Calculated properties

rev-vdW-DF2//r²SCAN+rVV10 gives SiH(NMe2)3 adsorbed on Ge(100)-(2×1), with one OH and one H on each dimer, and every OH on the same side of the row (coverage 0.78 per nm², reacted: SiC6H20N3O (with OH from the surface, unbound), 1 Si-H bond opened and 1 N-H bond formed) (remark: not checked against measurements; other products may be lower) a reactive adsorption energy E_ads vs. gas-phase adsorbate (more negative = stronger binding) of -1.51 eV. PBEsol predicts that the band of the C-H stretch of CH2 bonded to C and N (mixed with the antisymmetric C-H stretch of CH2 bonded to two C; the highest in wavenumber of 3 such; one mode per cell) at the reacting site after the step O-H* + SiMe3(NC4H8) → O-SiMe2(NC4H8)* + CH4 on α-cristobalite SiO2(101) with 4.9 single silanols per nm² (1.6 nm² cell) (remark: not checked against measurements; the product may have lower forms) has an IR intensity per cell with the field normal to the surface of 1.1 km/mol. r²SCAN+rVV10 gives initially bare Ir(111), after adsorbing 15.7 O per nm² (0.76 nm² cell) (remark: a rebuilt layer, which a real surface needn't reach) an avg. Bader partial charge prior to modification, surface Ir binding 2 added O of -0.07 e, a Q_Bader (mean, after modification) of surface Ir bonded to 2 added O of 0.57 e, an initial mean bond distance to back-bonded Ir neighbors, intact bonds, for surface Ir that takes up 2 added O of 2.698 Å and a post-modification average Ir–Ir back-bond distance (unbroken bonds) at surface Ir sites with 2 added O of 2.729 Å. rev-vdW-DF2 gives an ordered monolayer of the alkyne C6H10 (R-C≡CH → RCC* + ½ H2, R = butyl) on bare Ag(111) substrate (3.97 molecules per nm², 2 per cell) (remark: this kind of calculation missed its lab check; such changes were mostly too negative) a work function shift relative to the uncoated surface of -1.47 eV. HSE06 on r²SCAN geometries gives interstitial W in a-SiCN:H with 39 at.% H (mean over cells' lowest sites) (remark: not checked against measurements; the glass is a bond-switching model; inside a band) a (+3/+2) charge transition level above the VBM of -0.09 eV. RPBE + Boltzmann transport gives Nb5B6 in Cmmm (with the a axis shorter than b) (remark: the same calculation in r2SCAN missed its lab check) a phonon-limited electrical resistivity along a at 295 K of 11.4 μΩ-cm, an electrical resistivity due to phonon scattering at 295 K, current along b of 12.7 μΩ-cm, a ρph along the c axis at 295 K of 14.5 μΩ-cm and a direction-averaged phonon-limited resistivity at 295 K of 12.8 μΩ-cm. PBEsol predicts that W diffusion along the Σ17 (530)[001] symmetric tilt grain boundary in bcc Mo (remark: the same calculation in r2SCAN missed its lab check) has a diffusion barrier of the W_MoV_Mo pair along [001] of 1.65 eV, a diffusion barrier of the W_MoV_Mo pair along [3-50] of 1.65 eV and a barrier to tungsten migration by an interstitial or interstitialcy mechanism along [001] of 1.12 eV. rev-vdW-DF2 predicts that the band of the bend of CH bonded to two C and Ru (mixed with the C-C stretch of CH bonded to two C and Ru; the 4th highest in wavenumber of 7 such; one mode per cell) at the reacting site after the step C5H5* → C5H4* + H* (earlier: Cp is adsorbed alone) on adsorbate-free Ru(0001) (1.0 nm² cell) (remark: not checked against measurements; the product may have lower forms) has an IR intensity per cell with the field normal to the surface of 0.0 km/mol. HSE06 ΔSCF on r²SCAN geometries predicts that Ca on Hf's site next to Ta on Hf's site in monoclinic HfO2 in P21/c (charge -1, atom: Ta with 7 O at 1.90 to 2.24 Å, part of the defect) (remark: such values missed their lab check, which had only other elements; the frozen core may make Ta's shifts 10 to 20% too large) has a ΔEB(Ta 4f) relative to Ta_Hf (q = +1) of -0.61 eV. r2SCAN gives an O atom (bonded to 3 Ga; 3.72 Å from the defect) at an O vacancy (charge 0; the missing O was bonded to 3 Ga; nearest metals Ga at 1.4 Å, Ga at 1.5 Å, Ga at 2.3 Å, Ga at 3.3 Å and Ga at 3.3 Å) in amorphous Ga2O3 (remark: not checked against measurements; a learned potential made the glass; with the core hole its sign may differ) a ΔEB(O 1s, initial state) with respect to the pristine-film O average of -0.36 eV and an initial-state ΔBE(O 1s) vs. the same atom without the defect of -0.62 eV. PBEsol on r²SCAN geometries predicts that Al on Ru's site (in the electrode's outer plane; nearest its centre are Al at 0.0 Å, O at 1.9 Å and Ru at 2.7 Å) in a stack of sandwich of non-crystalline SiO2 between ruthenium (0001) slabs enriched in oxygen by 1.1 atoms per nm² (remark: atoms' shifts narrowly missed their lab check; one small model of the interface) has an initial-state ΔBE(Ru 3d) due to the defect (single atom, highest ΔBE of 3 site types 2.8 Å from defect center) of -0.09 eV, a defect-induced initial-state Ru 3d core-level shift for one atom 2.9 Å from the defect center of -0.22 eV, a defect-induced initial-state Si 2p core-level shift for one atom 3.1 Å from the defect center of 0.08 eV, a defect-induced initial-state O 1s core-level shift for one atom 3.2 Å from the defect center of -0.10 eV, a defect-induced initial-state O 1s core-level shift for one atom 3.6 Å from the defect center of 0.06 eV and a defect-induced initial-state Ru 3d core-level shift for one atom 3.8 Å from the defect center of -0.09 eV. optB88-vdW//rev-vdW-DF2 predicts that HF adsorbed on Si-terminated Mo3Si(110) precovered with 8.9 F per nm² (1.35 nm² cell) (remark: the same calculation in rev-vdW-DF2 missed its lab check on clean surfaces; the surface itself rearranges; it binds differently on the clean surface) has a shift in adsorption energy vs. the clean surface (positive if weaker) of -0.66 eV. r2SCAN predicts that the F-Be pair (F_i–Be_Ga) in GaN (charge 0, C1 symmetry, local vibrational mode: the 3rd highest of 5, in a phonon gap) has a proportion of the vibrational mode's kinetic energy localised on the beryllium of the defect of 0.39, a fraction of the mode's kinetic energy on one N atom 1.72 Å from the defect Be atom of 0.20, a fraction of the mode's kinetic energy on one N atom 1.80 Å from the defect Be atom of 0.18, a fraction of the mode's kinetic energy on one N atom 1.74 Å from the defect Be atom of 0.04 and a tilt of the defect Be atom's oscillation direction away from the c-axis of 90 deg. LDA predicts that a ZrSSe monolayer on a GaSe monolayer in AbbA BcA stacking, with ZrSSe ordered Se-Zr-S from the bottom (sites lettered from the bottom, anions in capitals, strained to a common lattice) (remark: not checked against measurements) has a van der Waals gap (distance between facing atomic planes) of 2.954 Å, an electrostatic potential jump from the vacuum below to the vacuum above of -89.8 mV, a rigid-layer shear (C) mode frequency of 17.6 cm⁻¹ and an ω_LBM (rigid layers) of 33.6 cm⁻¹. HSE06 predicts that S on O's site in HfZrO4 in Pc (on the O site with 2 Hf + 1 Zr neighbours at a mean 2.11 Å, net spin 1 μB at charge +3 and 0 μB at charge +2, in a metastable form at charge +2) (remark: one charge is never the lowest (negative U); such values missed their lab check) has a reorganization energy in charge state +3, from the optimized geometry of charge state +2 of 1.17 eV, a Huang–Rhys factor in charge state +3, starting from the geometry of charge state +2 of 32, an effective phonon energy at charge +3, +3/+2 configuration coordinate of 31 meV, a reorganization energy in charge state +2, from the optimized geometry of charge state +3 of 1.67 eV, a Huang–Rhys factor in charge state +2, starting from the geometry of charge state +3 of 46 and an effective phonon energy at charge +2, +3/+2 configuration coordinate of 33 meV. LDA gives an antiparallel MgCl2 bilayer at the midpoint of the sliding path from AbC AcB to AbC BaC (sites lettered from the bottom, anions in capitals) (remark: not checked against measurements) an E_tot − E_tot(AbC AcB stacking) of 8.83 meV per unit cell and a van der Waals gap (distance between facing atomic planes) of 3.082 Å. rev-vdW-DF2 gives SiH3CH3* dissociation to CH3* + SiH3* on Mo5Si3(110)-Si (remark: this method missed its lab check; it probably has a faster way to split) an energy barrier for the surface reaction from the adsorbed initial state of 1.77 eV and an energy of the activated complex relative to the reactant in the gas phase of 0.52 eV. r2SCAN predicts that an O atom (bonded to 1 In and 2 Zn at 1.90 to 2.19 Å) in a-InZnO (In:Zn = 2:1) (defect-free, quenched sample 7) (remark: such values missed their lab check; a learned potential made the glass) has a ¹⁷O C_Q of -2.05 MHz and an EFG tensor asymmetry of 0.46. transition-state theory with Eckart tunneling on PW6B95-D3(BJ)//ωB97X-D3(BJ) predicts that the homogeneous gas-phase silylation step ScCl3 + Si2Cl6 → Sc(SiCl3)Cl2 + SiCl4 (remark: not checked against measurements) has a log10(k∞/cm³ molecule⁻¹ s⁻¹) at 100 °C of -23.3, a log10(k∞/cm³ molecule⁻¹ s⁻¹) at 200 °C of -21.7, a log10(k∞/cm³ molecule⁻¹ s⁻¹) at 300 °C of -20.5 and a log10(k∞/cm³ molecule⁻¹ s⁻¹) at 400 °C of -19.7. DD-RSH-CAM gives Li incorporated on the Al sublattice (Li_Al) in zinc-blende AlP a Li–P nearest-neighbour bond length for charge -2 of 2.36 Å and a magnitude of the Li displacement from its lattice site for defect charge -2 of 0.05 Å. rev-vdW-DF2 predicts that a layer of atomic O on the TiN(100) surface (5.6 O atoms/nm²) (remark: this method missed its lab check on pure metals; metastable, as a structure with a displaced host atom lies lower) has a mean adsorption energy per O atom, O taken from gaseous H2O minus H2, negative if exothermic of -0.05 eV. r²SCAN+rVV10 predicts that a single Al adatom at a B step (with a triangular microfacet) of Mg(0001) (remark: the adatom is metastable, as it's lower once it enters or rearranges the surface) has a nearest-neighbour distance to Mg at the foot of the step of 2.81 Å and an absolute Hirshfeld spin moment at the foot of the step of 0.00 μ_B. r2SCAN predicts that In-doped cubic ZnS (F-43m) with 1.56% of the Zn sites substituted (4.0×10²⁰ cm⁻³) (periodic array of neutral dopants, at the undoped r2SCAN lattice, no spin-orbit coupling) (remark: not checked against measurements; its carriers are neither clearly free nor bound) has a calculated mean energy of the majority-spin In s level in the gap above the valence band edge of 2.58 eV, a calculated minimum energy of the majority-spin In s impurity band in the band gap, measured from the valence-band edge of 2.36 eV, a calculated top of the majority-spin In s level in the gap above the valence band edge of 2.63 eV, a filling of the majority-spin In s level in the gap of 96 % and a share on In of the majority-spin In s level in the gap of 43 %. PBEsol ΔSCF on r²SCAN+rVV10 geometries gives a surface Ti atom (bonded to 5 O, and to N of the adsorbate; 1.5 Å below the adsorbate-free surface's top heavy atom) beside intact adsorbed NEt3 on OH-terminated anatase TiO2(001) (4.7 terminal OH nm⁻²) (coverage 0.78 per nm²) (remark: the real surface's full reconstruction is left out; at best metastable, as a reacted form is lower; less sure for a transition metal in a compound) a Ti 2p3/2 core-level shift with respect to the substrate line of -0.13 eV. HSE06 predicts that Bi incorporated on the Ti sublattice (Bi_Ti) in tetragonal PbTiO3 in P4mm, no. 99 (with the pure elements as reservoirs) (remark: a hybrid suits this metal reservoir poorly; not checked against measurements) has a ΔHf (EF = E_VBM + Eg/2) of 7.61 eV, a stable charge state q at midgap EF of -1 e, a formation energy (charge +1, Fermi level at VBM) of 7.28 eV and a formation energy (charge -1, Fermi level at VBM) of 9.17 eV. r²SCAN+rVV10 gives a (10-10)-cut slab of B4 (wurtzite, P63mc) AlN with 6 cationic layers and vacuum on both sides (3×2 cell, bare, doped with 1 In for Al per 92 Å² cell, dopants in the outermost cation layer) (remark: not checked against measurements) a mean Δ bond vector, doped vs undoped, in cation layer 1 from the dopant-side face of 0.07 Å, a mean Δ bond vector, doped vs undoped, in cation layer 2 from the dopant-side face of 0.02 Å, a mean Δ bond vector, doped vs undoped, in cation layer 3 from the dopant-side face of 0.00 Å, a mean Δ bond vector, doped vs undoped, in cation layer 4 from the dopant-side face of 0.00 Å, a mean Δ bond vector, doped vs undoped, in cation layer 5 from the dopant-side face of 0.00 Å and a mean Δ bond vector, doped vs undoped, in cation layer 6 from the dopant-side face of 0.00 Å. r2SCAN predicts that N-doped InP (F-43m, 6.1×10²⁰ cm⁻³, 3.12% of P sites substituted) (periodic array of neutral dopants, at the undoped r2SCAN+rVV10 lattice) (remark: not checked against measurements) has a mean lattice strain Δa/a on cell relaxation of -0.488 %, a linear lattice strain per unit dopant concentration of -7.96 Å³ and a calculated energy gap change attributable purely to doping-induced lattice strain of 0.085 eV. rev-vdW-DF2 gives the reaction Al(EtCp)Cl2* → AlCl2* + (EtCp)* on Al/Co-terminated CoAl(110) (remark: this method missed its lab check; an adsorbate's ring lies on the surface, and has nearly left its metal; the program warned about an electronic state) an energy barrier for the surface reaction from the adsorbed initial state of 0.59 eV. RPBE on rescaled PBEsol geometries predicts that an unsupported Ø 1.27 nm nanowire with [110] axial orientation, made of Co in Fm-3m, no. 225 (30 atoms per repeat) (remark: not checked against measurements) has an energy per atom relative to the bulk crystal at 0 K of 0.455 eV atom⁻¹ and a surface excess energy based on nominal area at 0 K of 2.13 J/m2. r²SCAN ΔSCF on r²SCAN+rVV10 geometries gives a surface Al atom (bonded to 3 N and F; 1.8 Å below the adsorbate-free surface's top heavy atom) beside intact adsorbed HNMe2 on AlN(0001) with 0.75 F per top-layer Al atom (coverage 1.00 per nm²) (remark: its lab check passed, but had no case like this; the slab has an unscreened polarization field; the slab's own field lowers the top's lines by roughly 0.55 eV against the substrate's; a bond of the surface opens) an Al 2p3/2 core-level shift with respect to the substrate line of 0.82 eV and an Al 2p3/2 XPS shift due to initial-state effects, measured from the substrate's own peak of 0.52 eV. r2SCAN gives nitrogen replacing silicon at the carbon core of the Lomer edge dislocation in SiC in F-43m, no. 216 (Burgers vector 1/2⟨110⟩, line along ⟨110⟩, glide plane (001), core structure: 5/7 ring, one defect per 12.3 Å of line) (remark: this method missed its lab check in Si; the crystal between the cell's cores is strongly sheared) a defect–dislocation interaction energy at defect charge q = +1, with attraction counted as positive of 2.63 eV and a defect–dislocation interaction energy at defect charge q = 0, with attraction counted as positive of 2.63 eV. G0W0@ωB97X-D3(BJ)//ωB97X-D3(BJ) predicts that gaseous TeO2F (name: fluorodioxotellurium) (remark: not checked against measurements) has an EB of occupied level 7 (numbered from the HOMO, degenerate levels grouped) of 14.7 eV, an EB of occupied level 8 (numbered from the HOMO, degenerate levels grouped) of 15.6 eV, an EB of occupied level 9 (numbered from the HOMO, degenerate levels grouped) of 15.9 eV, an EB of occupied level 10 (numbered from the HOMO, degenerate levels grouped) of 16.1 eV, an EB of occupied level 11 (numbered from the HOMO, degenerate levels grouped) of 16.3 eV and an EB of occupied level 12 (numbered from the HOMO, degenerate levels grouped) of 16.7 eV.